Computed values

Compound; Space group; System; Theory; Result
Pt6GeSi2; Cmmm; -; r²SCAN; V/N 15.9 Å³/atom
rhombohedral Cd₂InTaO₆; R3; -; PET-OMat-S (machine-learned potential); "second-order elastic constant C44 60.66 GPa; isotropic Poisson ratio (VRH) 0.323; longitudinal sound velocity v_l (polycrystalline) 5.442 km/s; S-wave velocity of the polycrystalline material 2.784 km/s; θ_D^el 394.5 K"
La3Cu2Cd4; C2/m; -; GGA-PBEsol; E_f -0.25 eV per atom
YInIr2O7; Imma; -; GGA-PBEsol; incompressibility 212 GPa
trigonal Ta₃Zr₂CN₄; P3m1; -; HSE12s; D(E) averaged from about 0.2 eV below to about 0.2 eV above E_F 0.429 states/eV per atom
orthorhombic Zr₂WMoS₈; Pmm2; -; r2SCAN-L; calculated VBM–CBM gap 0.00 eV
Tl4SnSe8; R3m; -2.25% uniaxial strain along [0001]; PET-OMAD-S+D3(BJ) (machine-learned potential); "energy relative to the unstrained structure 2.101 meV per atom; uniaxial stress (tension positive) -1.075 GPa"
trigonal NiAg₂CuAl₄; P3m1; -; r²SCAN; V/N 15.0 Å³/atom
rhombohedral InAlSb₂; R3m; -2% biaxial strain parallel to (0001); r²SCAN; V/N 31.3 Å³/atom
cubic MnCu₂Ga; Fm3̄m; starting from the Fm-3m structure; GGA-PBEsol; "second-order elastic constant C12 137.3 GPa; second-order elastic constant C44 103.3 GPa; highest spin magnetic moment among all atomic sites 3.421 Bohr magnetons; isotropic Poisson ratio (VRH) 0.384"
monoclinic Al₈PAs₃Sb₄; C2; uniaxial strain ∥ [010]: -0.75%; r²SCAN; "unit-cell parameter a 8.375 Å; unit cell dimension b 11.66 Å; cell length c 8.379 Å; crystal density 3.892 g/cc; mean nearest-neighbour distance 2.493 Å; d_min(Sb–first shell) 2.647 Å"
monoclinic Y₆As₂SbBi₃; C2/m; uniaxial strain ∥ [100]: -4.5%; r²SCAN; V/N 28.0 Å³/atom